Calculated properties

hexagonal ruthenium boride Ru2B3 [No. 194], applied [11-20]–[0001] shear of +2.25%
functional: DFT (PBEsol)
DOS within ~0.2 eV of E_F: 0.201 states/eV per atom
energy difference ΔE with respect to the unstrained lattice: 3.073 meV/atom
shearing stress: 4.732 GPa

trigonal Ga2B2N3As [No. 156]
functional: rMGGAC
DOS within ~0.2 eV of E_F: 0.234 states/eV per atom

cubic intermetallic NbNi2 [No. 227]
functional: WC
DOS within ~0.2 eV of E_F: 1.697 states/eV per atom

hexagonal intermetallic NiSnPd3Al [No. 187]
functional: TASK
DOS within ~0.2 eV of E_F: 0.403 states/eV per atom

tetragonal intermetallic Hf3Au [No. 123]
functional: MN12-SX
DOS within ~0.2 eV of E_F: 0.527 states/eV per atom
mean carrier speed at the Fermi energy: 3.630 10⁵ m/s

tetragonal intermetallic MnNi5Fe2 [No. 139], (001) in-plane biaxial strain of -3%, no out-of-plane cell relaxation
functional: r2SCAN meta-GGA
DOS within ~0.2 eV of E_F: 0.465 states/eV per atom
spin polarisation in the vicinity of the Fermi level: -46.38 %
max. atomic spin moment m_s: 3.430 μ_B

Cu3SbSe4 [I-42m], -1.5% biaxial strain in the (110) plane
functional: HSE06 hybrid DFT
DOS within ~0.2 eV of E_F: 0.059 states/eV per atom

rhombohedral intermetallic Mn2Co3 [No. 166]
functional: r2SCAN meta-GGA
DOS within ~0.2 eV of E_F: 0.446 states/eV per atom
spin polarisation in the vicinity of the Fermi level: -28.55 %
max. atomic spin moment m_s: 3.488 μ_B

hexagonal intermetallic Mn2Sn [No. 189], ↑↓↑↓ spin stacking of (0001) planes
functional: vdW-DF-cx
DOS within ~0.2 eV of E_F: 0.930 states/eV per atom
spin polarisation in the vicinity of the Fermi level: 26.53 %
max. atomic spin moment m_s: 3.082 μ_B

orthorhombic titanium vanadium chromium nitride TiVCr2N4 [No. 47]
functional: PBEsol+SOC
remark: doubtful
DOS within ~0.2 eV of E_F: 0.493 states/eV per atom
max. atomic spin moment m_s: 2.390 μ_B
maximum absolute site-resolved orbital moment m_orb: 0.024 μ_B

tetragonal BAl4N2P3 [No. 119]
functional: r2SCAN meta-GGA
DOS within ~0.2 eV of E_F: 0.069 states/eV per atom

orthorhombic barium copper phosphide Ba2CuP2 [No. 36]
functional: HSE06 hybrid DFT
remark: doubtful: the run may have ended in a false, metastable or unconverged electronic or spin state
DOS within ~0.2 eV of E_F: 0.410 states/eV per atom